DFT-r2SCAN predicts that the γ-line for a rigid shift of 1/2[01-1] on the (011) plane of orthorhombic TiGe2 (space group Fddd, orthorhombic) (slip between adjacent atomic layers 2.18 Å apart, cell setting with b < a < c) (remark: not checked against measurements) has an unstable stacking fault energy γ_usf with in-plane relaxation also allowed of 1279 mJ/m² and a u_max/u_slip on the γ-line, relaxed both normal to the plane and sideways of 0.31.